formula & symmetry & theory & result \\
\hline
BiGaSn2O8 & Immm & DFT (r2SCAN) & volume 11.9 Å³ per atom \\
NaCuTe & I4$_1$md, tetragonal & DD-r2SCANH with spin-orbit coupling & calculated band gap 1.43 eV \\